- MnVSb2Br2 (Pm): SevenNet-0 (machine-learned potential) (remark: doubtful: it relaxed to a cell whose proportions differ from the given one's by over 8%) cell volume per atom 27.7 Å³/atom